DFT results

* In2BP3 (space group No. 119), biaxial ε_∥ = -1%, (001) plane: mTASK theoretical band gap 1.0 eV
* Ca2NbO3 (space group No. 12): DFT (PBEsol) density 5.066 g/cm³, mean distance to the nearest neighbour 2.286 Å, lattice constant a 5.508 Å, lattice constant b 3.187 Å, lattice constant c 8.256 Å, β of the conventional cell 90.02 °
* Sn5Se7 (space group No. 12): SOGGA11 volume 25 Å³/atom
* Mg3ZnO4 (space group Cmmm): PET-MAD-S 1.6 (machine-learned potential) mean lattice thermal conductivity at 300 K 16.99 W/(m K), mean lattice thermal conductivity at 300 K with a single isotope of each element 17.72 W/(m K)
* HfAuAl (space group No. 216): DFT (PBEsol) formation energy -0.5 eV/atom
* CuAu2NiIn (space group P3m1): SevenNet-0 (machine-learned potential) (remark: without LO-TO splitting) highest zone-center phonon frequency 195 cm-1
* Pb3SSeTe (space group No. 156): r2SCAN meta-GGA hole mass (harmonic mean over directions) 0.603 m_e
* VMnFeSn (space group No. 216): PET-OMat-S (machine-learned potential) (remark: without LO-TO splitting) highest zone-center phonon frequency 272 cm-1